Simulation summary

When HfLi₃S₆Sc₂ (space group C2/m) is calculated with r2SCAN, the volume-normalized absorption cross section of a small nanosphere in water (400–700 nm) is 0.59 μm²/μm³ and the volume-normalized absorption cross section of a small nanosphere in water (700–1350 nm) is 10 μm²/μm³.